DFT results

When Ir_Si–V_Si defect complex in IrSi (iridium monosilicide) (Pnma, No. 62) is calculated with r²SCAN (remark: not checked against measurements; the perfect crystal would probably distort at 0 K; a lower path may exist; the crystal distorts easily, so it may depend on the cell), the migration volume (along a) is 5.2 Å³, the Vineyard attempt frequency (along a) is 2.9 THz and the magnitude of the saddle's imaginary frequency (along a) is 2.7 THz. We ran transition-state theory on r²SCAN+rVV10 on the reaction Si-Si + NH3 → Si-NH2 + H-Si of one molecule with one Si-Si bond in hydrogenated a-Si containing 10 atomic percent hydrogen (represented by H₁₂Si₁₀₈) (at one reaction site screened for a low transition-state energy, with a 2.49 Å bond, first shell of attacked Si: 4 Si, of leaving Si: 4 Si at 82°, 111° and 132° from that bond) (remark: not checked against measurements; a learned potential made the glass; the highest of 2 saddles; no tunnelling or back reaction) and found that its log10 of the prefactor in s⁻¹ (including the zero-point term, 25 °C) is 14.9, its log10 of the rate constant in s⁻¹ (once the molecule is beside the bond, 400 °C) is 9.4, its log10 of the prefactor in s⁻¹ (including the zero-point term, 400 °C) is 13.3, its log10 of the rate constant in s⁻¹ (once the molecule is beside the bond, 900 °C) is 10.5 and its log10 of the prefactor in s⁻¹ (including the zero-point term, 900 °C) is 12.8. We ran r²SCAN on r²SCAN+rVV10 geometries on a C atom (bonded to 3 H and C; one of 4 alike) of intact adsorbed Hf(NEtMe)4 on bare CoSi2(111), ending in a Si-Co-Si trilayer (coverage 0.91 per nm²) and found that its Bader charge of C (ground state) is 0.06 e and its range of the initial-state C 1s shifts over the like atoms (highest less lowest) is 0.16 eV. We ran B2GP-PLYP-D3(BJ)//ωB97X-D3(BJ) on the gas-phase dissociation Nb(NtBu)Cl2 → Nb(NtBu)Cl + Cl (remark: not checked against measurements) and found that its bond dissociation energy at 0 K is 5.03 eV. When O trapped at a vacancy in Al (Fm-3m) (O next to 3 Al, including the vacancy's formation, O taken from O2 gas) is calculated with r²SCAN (remark: not checked against measurements), the solution energy (without zero-point energy) is -2.90 eV and the solution energy (with zero-point energy) is -2.86 eV. When gaseous NiMe⁻ (triplet, anion of: methylnickel) is calculated with B2GP-PLYP-D3(BJ)//ωB97X-D3(BJ) (remark: the singlet is spin-contaminated, so the true gap is probably about twice this; a ground state's spin is unsure), the electronic energy of the singlet relative to the triplet is -0.56 eV. When a Ga atom (bonded to 4 O; 3.84 Å from the defect) at an O vacancy (charge 0; the missing O was bonded to 2 Ga and 2 Zn; nearest metals Ga at 1.6 Å, Ga at 1.7 Å, Zn at 2.6 Å, Zn at 2.8 Å and Zn at 3.3 Å) in amorphous Ga-Zn-O with Ga:Zn = 1:2 is calculated with r²SCAN (remark: such values missed their lab check; a learned potential made the glass; includes a lasting rearrangement of the glass), the quadrupole coupling C_Q of ⁷¹Ga is -7.4 MHz and the field-gradient asymmetry η is 0.66. We ran HSE06 on r²SCAN geometries on an H atom (neighbours Zn at 1.64 Å (which has 4 O), Ga at 1.70 Å (3 O); nearest O at 2.50 and 2.50 Å) at an O vacancy holding one H (charge -1; as H on metal; the missing O was bonded to 2 Ga and 1 Zn; nearest metals Ga at 1.2 Å, Ga at 1.8 Å, Zn at 2.5 Å, Ga at 3.3 Å and Ga at 3.3 Å) in amorphous Ga-Zn-O with Ga:Zn = 5:1 (remark: such values missed their lab check, which had only other elements; a learned potential made the glass; metals trap two of the electrons, and in HSE06 such forms are almost never as stable as charge +1) and found that its quadrupole coupling C_Q of ²H is 0.088 MHz and its field-gradient asymmetry η is 0.18. When polar orthorhombic (Pca21) Hf0.5Zr0.5O2 with Lu on 3.12% of the cation sites and Ta on 3.12% of the cation sites (stress-free, one quasi-random Hf15Zr15LuTaO64 cell, lowest unconstrained path found for polarization reversal in 32 formula units) is calculated with HSE06 on r²SCAN+rVV10 geometries, the theoretical band gap (at the transition state) is 5.56 eV. We ran r²SCAN-D4//ωB97X-D3(BJ) on gaseous Ir(MeCp)(C4H6) (name: (butadiene)(methylcyclopentadienyl)iridium) (remark: not checked against measurements; the ion is at best metastable) and found that its adiabatic electron affinity (the anion is rearranged) is -0.61 eV and its anion vertical detachment energy (the anion is rearranged) is 1.34 eV. When CCCHO on the (111) surface of molybdenum is calculated with r²SCAN+rVV10//rev-vdW-DF2 (remark: the same calculation in rev-vdW-DF2 missed its lab check), the formation energy (against CH4(g), H2O(g) and H2(g)) is 2.47 eV. When InTaS₂ (P-6m2, No. 187) (crystal structure from r2SCAN) is calculated with r²SCAN + Boltzmann transport with a constant mean free path (remark: this method missed its lab check; so anisotropic that a polycrystal's value can lie far from the mean), the apparent carrier density from the size of the mean Hall coefficient at 295 K is 1.46 ×10²² cm⁻³ and the Hall mobility at 295 K per nm of mean free path is 1.98 cm²/(V s). When the gas-phase dissociative electron attachment e⁻ + MoCl5(SMe) → MoCl5⁻ + SMe is calculated with PBE0-D3(BJ)//ωB97X-D3(BJ) (remark: not checked against measurements), the thermochemical threshold energy at 0 K is -3.25 eV. We ran r²SCAN with semicore states on an O atom (bonded to 1 In and 3 Zn at 1.93 to 2.27 Å) in amorphous In-Zn oxide (In:Zn = 1:2) (defect-free, quenched sample 2) (remark: such values missed their lab check; a learned potential made the glass) and found that its quadrupole coupling C_Q of ¹⁷O is 2.21 MHz. We ran B2GP-PLYP-D3(BJ)//ωB97X-D3(BJ) on the gas-phase dissociation SOBr2 → SBr2 + O (remark: not checked against measurements) and found that its bond dissociation energy at 0 K is 4.16 eV. When the band of the O-H stretch of weakly hydrogen-bonded OH bonded to Hf and Si (one mode per cell) at the reacting site after the step Hf-O-H* + ZrCl4 → Hf-O-ZrCl3* + HCl (earlier: HfCl4 binds at O-H and loses Cl as HCl, then H2O replaces the grafted group's Cl with OH, releasing HCl (three times)) on (101) surface of α-cristobalite SiO₂ with 4.9 Q³ silanols/nm² (cell area 1.6 nm²) is calculated with r²SCAN+rVV10 (remark: such values missed their lab check in r2SCAN+rVV10; the product may have lower forms; rough for a hydrogen-bonded group), the anharmonic wavenumber (Morse estimate) is 3348 cm-1. We ran rev-vdW-DF2 on PtCl(CO)/PtSi(011), Si-terminated, axes b < a < c and found that its shortest bond from adsorbate Pt to surface Si is 2.27 Å, its shortest bond from adsorbate Pt to surface Pt is 2.85 Å, its shortest bond from adsorbate Cl to surface Si is 2.19 Å, its Pt-C bond length within the adsorbate is 1.87 Å, its C-O bond length within the adsorbate is 1.15 Å and its Pt-Cl bond length within the adsorbate is 2.59 Å. We ran r²SCAN+rVV10 on a vacuum-separated Hf₀.₅Zr₀.₅O₂ (111) slab containing 5 cation planes and constructed from the non-centrosymmetric orthorhombic structure (space group Pca2_1) (polar axis c, Hf and Zr in alternate planes, at -3% biaxial strain, bare, faces named by its polarization as cut) (remark: this method missed its lab check; the film left that phase as it relaxed, and what it became depends on the search) and found that its change from the bulk in the spacing between cation layers 1 and 2 (counted from the polarization's positive face) is -1.1 %, its change from the bulk in the spacing between cation layers 2 and 3 (counted from the polarization's positive face) is 1.2 %, its change from the bulk in the spacing between cation layers 3 and 4 (counted from the polarization's positive face) is 1.6 % and its change from the bulk in the spacing between cation layers 4 and 5 (counted from the polarization's positive face) is 1.0 %. When the model's 9 O atoms bonded to one Hf and one Si in the amorphous SiO2 in a stack of a-Hf₀.₅Zr₀.₅O₂ on a-SiO₂ is calculated with PBEsol on HSE06 geometries (remark: atoms' shifts narrowly missed their lab check; one small model of the interface; includes this model's interface dipole), the mean initial-state O 1s binding-energy shift (relative to the mean line inside the amorphous Hf0.5Zr0.5O2) is -0.47 eV, the lowest initial-state O 1s binding-energy shift (relative to the mean line inside the amorphous Hf0.5Zr0.5O2) is -0.72 eV and the highest initial-state O 1s binding-energy shift (relative to the mean line inside the amorphous Hf0.5Zr0.5O2) is -0.12 eV. When a P substitutional on O (P_O) in ZnO (zinc oxide) (charge 0, spin 1/2, about C1 symmetry, nucleus: P with 4 Zn at 2.26 to 2.29 Å, part of the defect and with the most spin) is calculated with DD-PBE0 on HSE06 geometries (remark: the isotropic part lacks core polarization), the isotropic ³¹P hyperfine coupling a is 15.6 MHz and the axial ³¹P hyperfine coupling b (A∥ = a + 2b) is 215 MHz. When Mg on Ru's site at the prismatic ⟨a⟩ edge dislocation in Ru (P63/mmc) (Burgers vector 1/3⟨11-20⟩, line along [0001], glide plane (1-100), one defect per 8.5 Å of line) is calculated with PBEsol, the distance from Mg to its nearest atom (in the bulk) is 2.67 Å and the Löwdin charge of Mg (in the bulk) is 1.16 e. When an extra gallium atom in amorphous SiOₓ where x = 1.5 (charge q = +1, EF − E_VBM = Eg/2, mean of the per-cell minimum-energy sites) is calculated with r²SCAN+rVV10 on r²SCAN geometries (remark: not checked against measurements; the glass is a bond-switching model), the solution energy (against bulk Ga) is 1.63 eV and the solution energy (against a free Ga atom) is -1.40 eV. We ran r²SCAN-D4/SMD//B3LYP-D4 on the aqueous reaction H2O + Si(OH)3(OAs(OH)2) → As(OH)3 + Si(OH)4 (undissociated molecules at 1 mol/L in pure water, no explicit solvent) (remark: checked against only a few measurements) and found that its Gibbs energy of reaction at 25 °C is -9.6 kJ/mol. We ran r²SCAN on an extra O atom in amorphous Ta50Si20N30 (in one cell, at the highest saddle of the easiest endless path, with nearby atoms Ta 2.02, Ta 2.17, Ta 2.27 Å away) (remark: a learned potential made the glass; no mode is imaginary here, as the unstable one also moves the host) and found that its vibrational frequency of O in the fixed host (lowest of three modes) is 190 cm⁻¹, its vibrational frequency of O in the fixed host (middle of three modes) is 413 cm⁻¹ and its vibrational frequency of O in the fixed host (highest of three modes) is 457 cm⁻¹.